BePbSTe (space group R3m), -1.2% uniaxial strain along [11-20] | rev-vdW-DF2 | mean transverse strain: 0.693 %
Al5Co2MnPtIr (space group Pm) | DFT (PBEsol) | mean distance from the Ir site to its 14 nearest neighbours: 2.719 Å